Computed values

With HSE06 on r2SCAN geometries, we obtain for an O atom (bonded to 1 In, 1 Ga and 2 Zn; 3.78 Å from the defect) at an O vacancy holding one H (charge -1; as H on metal; the missing O was bonded to 1 In, 1 Ga and 2 Zn; nearest metals Ga at 1.7 Å, Zn at 1.9 Å, In at 2.4 Å, Zn at 2.5 Å and Ga at 3.5 Å) in amorphous InGaZnO4 (cooled at 3 K/ps) (remark: such values missed their lab check; a learned potential made the glass; it may ionize in a larger cell; metals trap two of the electrons, and in HSE06 such forms are almost never as stable as charge +1) a quadrupole coupling C_Q of ¹⁷O of 2.52 MHz.